SrPd₅H₆ (P3m1); r2SCAN; magnitude of the volume change on inserting all its H 21.3 %
GdPd₃H (P4mm); r2SCAN; magnitude of the volume change on inserting all its H 3.7 %